Computed values

When Ir adatom on free-standing 1H-TaS2 monolayer with a Ta monovacancy (at the highest point of the minimum-energy path through the sheet) is calculated with rev-vdW-DF2, the distance from the sheet's mid-plane is 1.29 Å, the Bader charge of Ir is 0.17 e, the Hirshfeld moment of Ir is 0.00 μB, the net spin moment is 0 μB, the shortest Ir-S distance is 2.27 Å and the shortest Ir-Ta distance is 2.88 Å.
We ran r²SCAN+rVV10 on a lone Li atom on a free-standing graphene sheet with a 555777-type double vacancy (at the highest point of the minimum-energy path through the sheet) and found that its distance from the sheet's mid-plane is 0.00 Å, its Bader charge of Li is 0.84 e, its Hirshfeld moment of Li is 0.00 μB, its net spin moment is 0 μB, its shortest Li-C distance is 1.68 Å and its deformation energy of the sheet is 0.70 eV.